Simulation summary

We ran r²SCAN+rVV10 on wurtzite AlN with Li on 4.17% of the cation sites and Ti on 8.33% of the cation sites (stress-free, one quasi-random Al42Ti4Li2N48 cell) and found that its average QTAIM atomic charge of Al is 2.50 e, its average QTAIM atomic charge of Ti is 2.05 e, its average QTAIM atomic charge of Li is 0.87 e and its average QTAIM atomic charge of N is -2.39 e. We ran r²SCAN+rVV10 on vacancy-compensated Hf-doped zinc-blende Al0.75Sc0.25N (Hf on 18.8% and vacancies on 6.25% of cation sites) (stress-free, one quasi-random Al24Sc12Hf9N48 cell) and found that its average QTAIM atomic charge of Al is 2.48 e, its average QTAIM atomic charge of Sc is 1.89 e, its average QTAIM atomic charge of Hf is 2.29 e and its average QTAIM atomic charge of N is -2.14 e. When boron-doped wurtzite Al0.75Sc0.25N (8.33% of cation sites) ((0001) film at -2% biaxial strain, one quasi-random Al32Sc12B4N48 cell) is calculated with r²SCAN+rVV10, the average QTAIM atomic charge of Al is 2.50 e, the average QTAIM atomic charge of B is 2.26 e, the average QTAIM atomic charge of Sc is 1.87 e and the average QTAIM atomic charge of N is -2.32 e. We ran r²SCAN+rVV10 on indium-doped wurtzite AlN (33.3% of cation sites) ((0001) film at -2% biaxial strain, one quasi-random Al32In16N48 cell) and found that its average QTAIM atomic charge of Al is 2.50 e, its average QTAIM atomic charge of In is 1.55 e and its average QTAIM atomic charge of N is -2.18 e. When lanthanum-doped wurtzite Al0.75Sc0.25N (16.7% of cation sites) ((0001) film at -2% biaxial strain, one quasi-random Al28Sc12La8N48 cell) is calculated with r²SCAN+rVV10, the average QTAIM atomic charge of Al is 2.48 e, the average QTAIM atomic charge of La is 1.78 e, the average QTAIM atomic charge of Sc is 1.87 e and the average QTAIM atomic charge of N is -2.21 e. When wurtzite AlN alloyed with Ca and Zr at 4.17% and 4.17% of the cation sites, respectively (stress-free, one quasi-random Al44Ca2Zr2N48 cell) is calculated with r²SCAN+rVV10, the average QTAIM atomic charge of Al is 2.50 e, the average QTAIM atomic charge of Ca is 1.42 e, the average QTAIM atomic charge of Zr is 2.31 e and the average QTAIM atomic charge of N is -2.44 e. When wurtzite AlN with Sc on 25% of the cation sites (stress-free, one quasi-random Al36Sc12N48 cell) is calculated with r²SCAN+rVV10, the average QTAIM atomic charge of Al is 2.50 e, the average QTAIM atomic charge of Sc is 1.88 e and the average QTAIM atomic charge of N is -2.34 e. We ran r²SCAN+rVV10 on wurtzite AlN alloyed with Sr and Ti at 8.33% and 8.33% of the cation sites, respectively (stress-free, one quasi-random Al40Sr4Ti4N48 cell) and found that its average QTAIM atomic charge of Al is 2.49 e, its average QTAIM atomic charge of Sr is 1.41 e, its average QTAIM atomic charge of Ti is 2.05 e and its average QTAIM atomic charge of N is -2.36 e. We ran r²SCAN+rVV10 on Al-doped tetragonal (P42/nmc) HfO2 with Al on 6.25% of cation sites and compensating vacancies on 1.56% of O sites (clamped to the polar phase's (111) plane at -1% biaxial strain, in its own lowest orientation, one quasi-random Hf30Al2O63 cell) (remark: the tetragonal cell is distorted, and is tetragonal only on average) and found that its average QTAIM atomic charge of Al is 2.58 e, its average QTAIM atomic charge of Hf is 2.73 e and its average QTAIM atomic charge of O is -1.38 e. We ran r2SCAN meta-GGA on a random wurtzite Al0.833Sc0.167N alloy and found that its mean q_Bader(Al) is 2.50 e, its mean q_Bader(Sc) is 1.89 e and its mean q_Bader(N) is -2.39 e. We ran r²SCAN+rVV10 on wurtzite AlN with Ca on 16.7% of the cation sites and Zr on 16.7% of the cation sites ((0001) film at 0% biaxial strain, one quasi-random Al32Ca8Zr8N48 cell) and found that its average QTAIM atomic charge of Al is 2.48 e, its average QTAIM atomic charge of Ca is 1.43 e, its average QTAIM atomic charge of Zr is 2.27 e and its average QTAIM atomic charge of N is -2.27 e. We ran r²SCAN+rVV10 on the antipolar Pbca polymorph of Hf0.5Zr0.5O2 containing 3.12% aluminum in its cation sublattice and 1.56% fluorine in its anion sublattice (stress-free, one quasi-random Zr16Hf15AlO63F cell) and found that its average QTAIM atomic charge of Al is 2.60 e, its average QTAIM atomic charge of Hf is 2.73 e, its average QTAIM atomic charge of Zr is 2.69 e, its average QTAIM atomic charge of O is -1.36 e and its average QTAIM atomic charge of F is -0.83 e.